r²SCAN gives hexagonal Bi2V3S6 (bismuth vanadium sulfide) (P6_3/mcm, no. 193) a formation enthalpy of -0.90 eV atom⁻¹.
r²SCAN+rVV10 predicts that AcI2Cl (Cmcm) has a formation enthalpy of -2.18 eV atom⁻¹.
r²SCAN+rVV10 gives monoclinic C12H16Br2MnN8 (C2/c, no. 15) a formation enthalpy of -0.11 eV atom⁻¹.
r²SCAN+rVV10 gives Ba4SnTeI2 (P2/m) a formation enthalpy of -1.61 eV atom⁻¹.